compound; symmetry; theory; imaginary part of the dielectric constant due to interband transitions at 0.5 eV; imaginary part of the dielectric constant due to interband transitions at 0.75 eV; imaginary part of the dielectric constant due to interband transitions at 1 eV; imaginary part of the dielectric constant due to interband transitions at 1.25 eV; imaginary part of the dielectric constant due to interband transitions at 1.5 eV; imaginary part of the dielectric constant due to interband transitions at 2 eV
MnCoB2; Pmc21; r2SCAN; 39; 36; 38; 37; 34; 25